With r2SCAN, we obtain for the (107) surface of Cs4K2Au in I4/mmm a surface energy per unit area of 0.1 J/m^2.
Calculations on a (111)-oriented surface of FeO in C2/m, no. 12 with r2SCAN yield a surface energy per unit area of 0.4 J/m^2.
With r2SCAN, we obtain for a (221)-oriented surface of La$_{3}$GaO$_{6}$ in Cmc2$_{1}$, no. 36 a surface energy per unit area of 1.0 J/m^2.
Calculations on pyrophanite (MnTiO$_{3}$) with r2SCAN yield a calculated density of 4.66 g/cc, an energy relative to the most stable decomposition products of -34 meV/atom and a cohesive energy of 6.11 eV atom⁻¹. Experiment gives it a density of 4.603 g/cm³ (ilmenite, X-ray).
With r2SCAN, we obtain for Co$_{2}$GaGe$_{2}$ in P-3m1, no. 164 (remark: −1.92 eV on another face) a CO adsorption energy using the regularized-restored SCAN (r²SCAN) functional of -1.31 eV.
Calculations on a (0001)-oriented surface of Pt$_{3}$Au in R-3m, no. 166 (slab: large) with RPBE yield a hydrogen adsorption energy calculated with the RPBE functional of -0.37 eV, a sulfur adsorption energy calculated with the RPBE functional of -1.674 eV and a DFT-RPBE ΔΔE_ads(H − S) of 1.30 eV.
With PBEsol, we obtain for LuFe$_{6}$Sn$_{6}$ in P6/mmm, no. 191 a bulk modulus B of 123 GPa.
Calculations on LiCu2SbS4 in I-42m (gap: HSE06, wavelength: 589, thickness: 500) with r2SCAN with independent particles and HSE06's gap, at long wavelengths yield an independent-particle refractive index in the long-wavelength limit of 2.89 and a long-wavelength birefringence in the independent-particle approximation of 0.232.
Calculations on FeCr4Sn3(PO4)8 in Cm with r2SCAN+U yield a calculated density of 4.06 g/cc, an energy relative to the most stable decomposition products of 75 meV/atom and a N(E$_{F}$) of 0.17 per eV per atom.
Calculations on a (111)-oriented surface of MnGaGe in P4/nmm, no. 129 with RPBE yield an oxygen adsorption energy calculated with the RPBE functional of -0.384 eV.
With r2SCAN, we obtain for In$_{2}$Ti$_{5}$N$_{3}$ in R-3m, no. 166 a calculated density of 6.37 g/cc, an energy relative to the most stable decomposition products of 12 meV/atom, a cohesive energy of 5.61 eV atom⁻¹ and a N(E$_{F}$) of 0.59 per eV per atom.
Calculations on a (114)-oriented surface of Y$_{2}$Pd$_{4}$P$_{3}$ in I-4m2, no. 119 with r2SCAN yield a H adsorption energy (r2SCAN) of -0.52 eV, a S adsorption energy (r2SCAN) of -1.694 eV and a r2SCAN-calculated ΔΔE_ads(H − S) of 1.17 eV.
With r2SCAN, we obtain for Th$_{4}$Pd$_{15}$Tl in P4/mmm, no. 123 a calculated density of 12.54 g/cc, an energy relative to the most stable decomposition products of 3 meV/atom, a cohesive energy of 5.20 eV atom⁻¹ and a N(E$_{F}$) of 0.11 per eV per atom.
Calculations on CrTi$_{7}$S$_{24}$ in Cm, no. 8 with r2SCAN+rVV10 yield a mean atomic volume of 19 A^3/atom.
Calculations on Ge on As's site in Ga3AsTe2Se in Cm with r2SCAN+rVV10, against HSE06's band edges yield an acceptor ionisation energy (E$_{A}$ − E$_{V}$) of 0.00 eV and a min(E$_{T}$ − E$_{V}$, E$_{C}$ − E$_{T}$) for the deepest defect level of 0.00 eV.
Calculations on Bi2Si2O7 in C2/m (start: r²SCAN) with GW (G₀W₀@r2SCAN) yield a theoretical energy band gap of 4.3 eV.
Calculations on a (11-20)-oriented surface of Lu in P6$_{3}$/mmc, no. 194 with r2SCAN yield a surface energy per unit area of 1.2 J/m^2.
With r2SCAN, we obtain for Sc$_{2}$C in P-3m1, no. 164 a surface energy of the most stable facet and termination of 0.97 J/m^2 and a work function ϕ of the energetically favoured termination of the easiest-to-form crystal face of 3.77 eV.
Calculations on a (110)-oriented surface of YAlN$_{2}$ in Pmc2$_{1}$, no. 26 with G₀W₀@r2SCAN, with the vacuum from r2SCAN yield an E$_{vac}$ − E$_{CBM}$ (G0W0, most stable face) of 1.28 eV and a G0W0 ionization potential of the most stable surface of 4.15 eV.
With evGW0, we obtain for Sr$_{2}$(CN$_{2}$)Cl$_{2}$ in C2/m, no. 12 a theoretical energy band gap of 6.9 eV.
Calculations on a (101)-oriented surface of Sc$_{5}$SnS$_{4}$ in C2/m, no. 12 with r2SCAN yield a r²SCAN adsorption energy E$_{ads}$ of molecularly adsorbed NH$_{3}$ of -0.98 eV.
With r2SCAN+D3, we obtain for a (102)-oriented surface of NdZnSbO in P4/nmm, no. 129 (remark: 4f levels left out) a semilocal IP of 3.80 eV and an electron affinity E$_{ea}$ calculated with a semilocal XC functional of 3.35 eV.
Calculations on ordered BeSn$_{0.5}$Ge$_{0.5}$As$_{2}$ in I-4, no. 82 with r2SCAN yield a bulk modulus B of 72 GPa.
With r2SCAN, we obtain for Sr$_{2}$CuO$_{2}$Se in P4/mmm, no. 123 a net magnetic moment μ of 0.0 Bohr magnetons per atom.